DFT results

When a complex of a vacancy on the Si sublattice and interstitial Li (V_Si–Li_i) in alpha-quartz SiO2 (P3_221) (charge -2, spin 1/2, about C1 symmetry, nucleus: Li with 4 O at 1.79 to 1.89 Å, part of the defect, 1.89 Å from the atom with the most spin) is calculated with PBEsol on HSE06 geometries (remark: HSE06, which gave the structure, may spread the hole too far), the isotropic ⁷Li hyperfine coupling a is -3.60 MHz, the axial ⁷Li hyperfine coupling b (A∥ = a + 2b) is 2.06 MHz, the quadrupole coupling eQVzz/h of ⁷Li is -0.23 MHz and the net spin on the atom (in its Voronoi cell) is -0.003 electrons. We ran DD-PBE0 on HSE06 geometries on a Li dopant on a Ga site (LiGa) in GaN (charge 0, spin 1, about Cs symmetry, nucleus: Li with 4 N at 1.91 to 2.33 Å, part of the defect, 2.25 Å from the atom with the most spin) and found that its isotropic ⁷Li hyperfine coupling a is -7.97 MHz, its axial ⁷Li hyperfine coupling b (A∥ = a + 2b) is -1.34 MHz, its quadrupole coupling eQVzz/h of ⁷Li is 0.40 MHz and its net spin on the atom (in its Voronoi cell) is 0.053 electrons. We ran HSE06 on Li on Zn's site next to N on O's site in InGaZnO4 (P2/m) (Ga and Zn ordered in rows, charge +1, spin 1/2, on the O site with 2 Ga and 2 Zn at a mean 2.03 Å, about C1 symmetry, nucleus: Li with 4 O at 1.85 to 2.05 Å, part of the defect, 3.1 Å from the atom with the most spin) (remark: this charge is never the stable one) and found that its isotropic ⁷Li hyperfine coupling a is -0.07 MHz, its axial ⁷Li hyperfine coupling b (A∥ = a + 2b) is 0.65 MHz, its quadrupole coupling eQVzz/h of ⁷Li is -0.11 MHz and its net spin on the atom (in its Voronoi cell) is 0.000 electrons.